OH,H-co-terminated Si(100)-(2×1), one OH and one H per dimer, with same-side placement of every OH in the row, etch step (*Si)2(*SiH)Si(OH) + H2O(g) + H2O(g) → (*Si)(*SiH)Si(OH)2 + *SiH + H2O(g) (H2O breaking the Si-Si back bond, with a second H2O as the proton's relay), 1.18 nm² cell | transition-state theory on ωB97M-V//r²SCAN+rVV10 with a CCSD(T) cluster correction (remark: r2SCAN+rVV10 missed its lab check on barriers; a higher saddle may lie on the way) | lg(k/s⁻¹) at 25 °C, reactant already adsorbed: -18.5 | lg(k/s⁻¹) at 250 °C, reactant already adsorbed: -5.5 | lg(k/s⁻¹) at 600 °C, reactant already adsorbed: 1.4
amorphous SiO2 with an areal OH density of 4.1 groups/nm², reaction O-H* + O-AlMe(OiPr)* → (O)2Al(OiPr)* + CH4 (later ligand exchange; following O-H* + AlMe2(OiPr) → O-AlMe(OiPr)* + CH4; the grafted Al is bonded to one O and one OH of the surface), 1.45 nm² cell | transition-state theory on rev-vdW-DF2//r²SCAN+rVV10 (remark: r2SCAN+rVV10 missed its lab check on barriers; a higher saddle may lie on the way; one patch of a glass that a learned potential made) | log10 of the rate coefficient for crossing the barrier, in s⁻¹, at 100 °C: 0.7 | log10 of the rate coefficient for crossing the barrier, in s⁻¹, at 200 °C: 3.2 | log10 of the rate coefficient for crossing the barrier, in s⁻¹, at 300 °C: 4.7 | log10 of the rate coefficient for crossing the barrier, in s⁻¹, at 400 °C: 5.9
H-covered Si(001)-2×1, reaction Si3H8(g) + H* → SiH3* + Si2H6(g) (exchange with a surface group; the molecule's Si atom gives one of its own H atoms to the leaving group, and takes the surface's) at a surface Ge atom next to Si, 2.36 nm² cell | transition-state theory on r²SCAN+rVV10 (remark: not checked against measurements) | common logarithm of the rate constant in s⁻¹ for the adsorbed reactant to cross the barrier at 800 °C: 4.5 | common logarithm of the rate constant in s⁻¹ for the adsorbed reactant to cross the barrier at 1000 °C: 5.8
otherwise H-covered Si(001)-2×1, with one P atom in the nearest like top site that isn't bonded to the site, reaction SiHCl3(g) → SiHCl2* + Cl* (dissociative adsorption) at the two atoms of one dimer (bare Si and bare Si), no H on P, 2.36 nm² cell | transition-state theory on rev-vdW-DF2//r²SCAN+rVV10 (remark: r2SCAN+rVV10 missed its lab check on barriers) | common logarithm of the rate constant in s⁻¹ for the adsorbed reactant to cross the barrier at 800 °C: 10.9 | common logarithm of the rate constant in s⁻¹ for the adsorbed reactant to cross the barrier at 1000 °C: 11.1